Simulation summary

Task: estimate the r²SCAN result for L12 PtNi3 (space group Pm-3m) ((110) plane strained biaxially by -2%) (remark: without LO-TO splitting).
Answer: ω_max(Γ) 287 cm-1

Q: What does PET-OMat-S (machine-learned potential) give for NbV3Ni2 (space group Fmm2)?
A: The mean atomic volume is 13.7 Å3/atom.